Computed values

Q: What does DFT (r2SCAN) give for the (100) surface of SrIr2Si2 (I4/mmm) (8.2 Å film) (remark: doubtful)?
A: The work function is 4.04 eV.

Task: estimate the BEEF-vdW result for the (100) surface of Ta2Al3 (Fdd2) (9.1 Å thick) (remark: doubtful: it includes the strain energy of another functional's geometry).
Answer: surface energy 1.77 J/m²